Li6AsN [R-3m] | the learned potential PET-MAD | MLIP energy of the lowest competing structure found relative to the crystal (both relaxed with the same MLIP) -194 meV per atom
GeLiN2Sr2 [No. 11] | the learned potential PET-MAD | MLIP energy of the lowest competing structure found relative to the crystal (both relaxed with the same MLIP) 41 meV per atom
La3Si3F2 [Cmcm] | the learned potential PET-OMATPES | MLIP energy of the lowest competing structure found relative to the crystal (both relaxed with the same MLIP) 77 meV per atom